First-principles data

r²SCAN+rVV10 predicts that the point defect Fe_i in cubic ZnTe (remark: the guest may have taken a host atom's site) has a shortest Fe–Zn separation, defect charge 0 of 2.37 Å and a shortest Fe–Zn separation, defect charge -1 of 2.44 Å.